Nb3Ru4In (space group R-3m)
functional: DFT-HSE06
bulk modulus B0: 245 GPa

GdAg2In (space group Pm-3m)
functional: DFT-PBEsol
bulk modulus B0: 76 GPa